| Formula | Symmetry | Case | Method | Remark | Result |
|---|---|---|---|---|---|
| osmium monosilicide | Pm-3m, #221 | substrate-free layer, 1.87 nm thick, parallel to the (110) plane, conduction along [1-10] at 300 K, 9 atomic planes thick | PBEsol + non-self-consistent spin-orbit coupling on rescaled r2SCAN geometries | not checked against measurements | G_ball/W (ΔE_F = -0.2 eV) 12.6 G₀/nm; G_ball/W (ΔE_F = -0.1 eV) 11.2 G₀/nm; G_ball/W (ΔE_F = +0.1 eV) 7.34 G₀/nm; G_ball/W (ΔE_F = +0.2 eV) 7.06 G₀/nm |
| cubic aluminum arsenide | - | arsenic vacancy, net spin moment: 0 μB for charge +1, 1 μB for charge 0 | r2SCAN + one-dimensional multiphonon theory with HSE06 coupling | one charge is never the lowest (negative U); the carrier changes its orbital on the way; from an extrapolated curve; such values missed their lab check badly, and real capture can be far faster | direct NMP hole capture cross section, 300 K, charge state 0 2.2e-17 cm² |